Compound & Space group & Theory & Result \\
\hline
rubidium scandium chromium telluride (Rb$_{3}$Sc$_{2}$CrTe$_{6}$) & No. 12 & r²SCAN+rVV10 & average Rb Bader charge 0.76 e; average Sc Bader charge 1.72 e; average Cr Bader charge 1.09 e; average Te Bader charge -1.13 e \\
vanadium ruthenium germanide (V$_{5}$Ru$_{6}$Ge) & No. 10 & r²SCAN & average V Bader charge 1.11 e; average Ru Bader charge -0.95 e; average Ge Bader charge 0.12 e \\
zirconium vanadium sulfide (ZrVS$_{4}$) & No. 12 & r²SCAN+rVV10 & average Zr Bader charge 2.13 e; average V Bader charge 1.62 e; average S Bader charge -0.94 e \\
Mg-Au-Al compound Mg$_{5}$Au$_{4}$Al & No. 123 & r²SCAN & average Mg Bader charge 1.60 e; average Au Bader charge -1.74 e; average Al Bader charge -1.08 e \\
Ba2AgN & R3m & r²SCAN+rVV10 & average Ba Bader charge 1.25 e; average Ag Bader charge -0.72 e; average N Bader charge -1.78 e \\
Fe$_{3}$P$_{6}$O$_{20}$ & No. 20 & r²SCAN+U & average Fe Bader charge 2.08 e; average P Bader charge 3.89 e; average O Bader charge -1.48 e \\
sodium lead protactinium telluride (Na$_{3}$Pb$_{2}$PaTe$_{6}$) & No. 12 & r²SCAN+rVV10 & average Na Bader charge 0.85 e; average Pb Bader charge 0.79 e; average Pa Bader charge 1.93 e; average Te Bader charge -1.01 e \\
Sr-Zn-Ga-Al compound SrZnGa$_{2}$Al & No. 119 & r²SCAN & average Sr Bader charge 1.35 e; average Zn Bader charge -0.18 e; average Ga Bader charge -1.13 e; average Al Bader charge 1.09 e \\